Co2AgCu2 (R-3m), +2.25% shear strain between [0001] and [1-100] by DFT-PBEsol → mean distance to the nearest neighbour 2.470 Å, shortest distance from Ag to its first shell of neighbours 2.584 Å, longest distance from Ag to its first shell of neighbours 2.778 Å
Ni3PtSeTe3 (P3m1) by revTPSS (remark: doubtful: it includes the strain energy of another functional's geometry) → formation energy -0.15 eV/atom
Cr4OS3Cl4 (Pmm2) by rev-vdW-DF2 → density 3.368 g/cm³, mean distance to the nearest neighbour 2.295 Å, lattice constant a 3.343 Å, lattice constant b 4.612 Å, lattice constant c 14.77 Å, mean distance from the Cl site to its 2 nearest neighbours 2.352 Å
NbSiC2 (P3m1), P3m1 order with 25% unlike pairs by DFT-PBE → volume 12.3 Å³/atom